K3Na2I5 (Immm), (010) surface, 3.4 Å film
functional: HSE06
specific surface energy: 0.10 J/m²

La5NS4 (I4/mmm), (110) face, 8.6 Å film
functional: r2SCAN+rVV10
specific surface energy: 0.70 J/m²